Computed values

NbVInC in P-3m1 by r2SCAN → shear modulus 101 GPa, Young's modulus E 249 GPa, negative ratio of transverse to axial strain 0.24, calculated density 7.67 g/cm3, bulk modulus 157 GPa, Ranganathan–Ostoja-Starzewski anisotropy index 0.09
Ta5Ga4 in P6_3/mcm by r2SCAN → perceptual lightness L* 77, a* coordinate in CIELAB color space 2, color parameter b* 5, chroma C* 5
LaAl2Ge2 in P-3m1 by r2SCAN → magnitude of the Al quadrupole coupling constant 1.50 MHz, Al NQR frequency ν_NQR (highest line) 0.449 MHz, EFG tensor eigenvalue Vzz for Ge -2.54 ×10²¹ V/m², germanium electric field gradient (EFG) asymmetry parameter 0.00, magnitude of the Ge quadrupole coupling constant 12.0 MHz, Ge NQR frequency ν_NQR (highest line) 2.01 MHz
Sr4AlTaO8 in Cmmm by r2SCAN → ΔE_hull 0.0 meV/atom, E_coh per atom 6.23 eV/atom, calculated density 6.02 g/cm3, formation energy per atom including spin-orbit coupling -3.264 eV/atom
NH4CrF4 in P4_2/mbc by r²SCAN+U+rVV10 → total magnetic moment per atom 0.00 Bohr magnetons per atom
Hf6CuSb2 in P-62m by r2SCAN → number of 5d electrons per hafnium atom in filled states 3.2, centre of gravity of the occupied Hf 5d states with respect to the Fermi energy -1.88 eV, number of 3d electrons per copper atom in filled states 9.5, centre of gravity of the occupied Cu 3d states with respect to the Fermi energy -3.95 eV, number of 5s electrons per antimony atom in filled states 1.4, centre of gravity of the occupied Sb 5s states with respect to the Fermi energy -10.59 eV
RbPdTe in C2/m by r²SCAN+rVV10 → minimum palladium–tellurium bond distance d_min 2.60 angstrom, minimum rubidium–palladium bond distance d_min 3.32 angstrom
C7H9NO6S in P-1 by r²SCAN+rVV10 → ΔE_hull 140 meV/atom, E_coh per atom 4.78 eV/atom, calculated density 1.77 g/cm3
NaAgHgCl4 in Imma by r²SCAN+rVV10 → electron DOS effective mass 0.35 m₀, electron effective density of states (Nc) at room temperature 5.2e+18 cm^-3, energy offset of the second conduction band from the first 0.61 eV, effective mass of a hole (m*h) 3.4 m₀, density of states effective mass of holes 9.1 m₀, NV (300 K) 6.9e+20 cm^-3
Na3Ca2EuBiSb2 in Amm2 by r²SCAN+rVV10 → EFG tensor eigenvalue Vzz for Ca 1.92 ×10²¹ V/m², calcium electric field gradient (EFG) asymmetry parameter 0.15, magnitude of the Ca quadrupole coupling constant 1.89 MHz, Ca NQR frequency ν_NQR (highest line) 0.404 MHz, EFG tensor eigenvalue Vzz for Eu 10.5 ×10²¹ V/m², europium electric field gradient (EFG) asymmetry parameter 0.06
Y2RuPt in P4/mmm by r2SCAN → density of states at the Fermi energy 0.25 per eV per atom
BaYSe2F in P4/mmm by r²SCAN+rVV10 → minimum yttrium–fluorine bond distance d_min 2.17 angstrom, minimum yttrium–selenium bond distance d_min 2.78 angstrom, minimum barium–selenium bond distance d_min 3.53 angstrom
Pt8GaAl2 in Immm by r2SCAN → Fermi-level DOS projected onto Pt 5d orbitals (per eV per Pt atom) 0.42, Fermi-level DOS projected onto Ga 4s orbitals (per eV per Ga atom) 0.079, Fermi-level DOS projected onto Ga 4p orbitals (per eV per Ga atom) 0.18, Fermi-level DOS projected onto Al 3p orbitals (per eV per Al atom) 0.18
Cu3Ag in C2/m by r2SCAN → optical absorption per unit volume of a small spherical particle in water between 400 and 700 nm 31 μm²/μm³, optical absorption per unit volume of a small spherical particle in water between 700 and 1350 nm 0.76 μm²/μm³
calcium selenate (CaSeO4) in P6_422 by r2SCAN → formation energy from the elements -1.79 eV/atom; vs measured: CaSeO4 (phase not stated): formation enthalpy = -265.25 kcal/mol, or -1.9171 eV/atom (298 K)
CaLaY in P4/nmm by r2SCAN (remark: metallic, and in good metals electrons carry most of the heat) → Pugh's ductility index (B/G) 1.59, vl 3.43 km/s, transverse wave speed cT 2.01 km/s, vm 2.23 km/s, T_Debye 197 K, κph,min 0.36 W/(m·K)
Ag2ZnSiTe4 in I-42m by r²SCAN+rVV10 → energy separation between the two highest valence bands 0.00 eV
MgZnSeS in P3m1 by r2SCAN → magnitude of the S quadrupole coupling constant 8.79 MHz, S NQR frequency ν_NQR (highest line) 4.40 MHz
In2(O2)F6 in Fmmm by r²SCAN+rVV10 shifted to the HSE06 gap → E_onset (direct absorption, α = 1/μm) 7.44 eV, calculated E_onset − Eg 3.21 eV, E_onset (direct absorption, α = 10/μm) 7.59 eV, 589 nm absorption coefficient due to k-conserving transitions 0.00 per μm, theoretical maximum power conversion efficiency of a 0.5 μm thick solar cell from direct absorption 0.0 %
CsHo(SeO4)2 in P-3 by HSE06 (remark: 4f levels left out) → calculated energy gap 6.24 eV
ScNiIrIn in F-43m by r2SCAN → formation energy from the elements -0.58 eV/atom
K4BrCl3 in Cmmm by r²SCAN+rVV10 → minimum potassium–chlorine bond distance d_min 3.11 angstrom, minimum potassium–bromine bond distance d_min 3.21 angstrom
Ta2FeB2 in Cmmm by r2SCAN → number of 5d electrons per tantalum atom in filled states 4.0, centre of gravity of the occupied Ta 5d states with respect to the Fermi energy -3.21 eV, number of 3d electrons per iron atom in filled states 6.7, centre of gravity of the occupied Fe 3d states with respect to the Fermi energy -2.28 eV, number of 2p electrons per boron atom in filled states 2.6, centre of gravity of the occupied B 2p states with respect to the Fermi energy -4.87 eV
Ag2AuAl in C2/m by r2SCAN → mean atoms-in-molecules (AIM) basin volume for Ag 17.4 Å^3, mean atoms-in-molecules (AIM) basin volume for Au 22.6 Å^3, mean atoms-in-molecules (AIM) basin volume for Al 8.9 Å^3
BaPt2Al in R-3m by r2SCAN → optical absorption per unit volume of a small spherical particle in water between 400 and 700 nm 21 μm²/μm³, optical absorption per unit volume of a small spherical particle in water between 700 and 1350 nm 5.1 μm²/μm³
Sr3MoO6 in C2/m by r2SCAN → shear modulus 34.2 GPa, Young's modulus E 93.3 GPa, negative ratio of transverse to axial strain 0.36, calculated density 5.10 g/cm3, bulk modulus 111 GPa, Ranganathan–Ostoja-Starzewski anisotropy index 6.7
SrAm3V4O16 in P-4m2 by r2SCAN → Fermi-level DOS projected onto Sr 4d orbitals (per eV per Sr atom) 0.003, Fermi-level DOS projected onto Am 6d orbitals (per eV per Am atom) 0.033, Fermi-level DOS projected onto Am 5f orbitals (per eV per Am atom) 2.63, Fermi-level DOS projected onto V 3d orbitals (per eV per V atom) 0.023, Fermi-level DOS projected onto O 2p orbitals (per eV per O atom) 0.076
CsKBeBr4 in P2_1/m by r²SCAN+rVV10 shifted to the HSE06 gap → long-wavelength refractive index 1.73, electronic dielectric constant 2.99, real refractive index (589 nm) 1.76, optical birefringence (λ → ∞) 0.009, Δn(589 nm) 0.009, V-number 40
Rb2AgLuF6 in Fm-3m by r²SCAN shifted to the HSE06 gap → long-wavelength refractive index 1.49, electronic dielectric constant 2.22, real refractive index (589 nm) 1.50, V-number 78, E_onset (direct absorption, α = 1/μm) 5.66 eV, calculated E_onset − Eg 0.93 eV
Mg4Rh2Ag in R-3m by r2SCAN → C11 144 GPa, C12 71.4 GPa, C13 54.4 GPa, C33 106 GPa, C44 31.9 GPa, C14 2.2 GPa
Pt9Ga3B4 in P-62c by r2SCAN → shear modulus 59.9 GPa, Young's modulus E 164 GPa, negative ratio of transverse to axial strain 0.37, calculated density 15.5 g/cm3, bulk modulus 207 GPa, Ranganathan–Ostoja-Starzewski anisotropy index 0.15
K3Na3MnCl8 in R-3m by r²SCAN+U+rVV10 shifted to the HSE06 gap → E_onset (direct absorption, α = 1/μm) 6.37 eV, calculated E_onset − Eg 1.09 eV, E_onset (direct absorption, α = 10/μm) 6.83 eV, 589 nm absorption coefficient due to k-conserving transitions 0.00 per μm, theoretical maximum power conversion efficiency of a 0.5 μm thick solar cell from direct absorption 0.0 %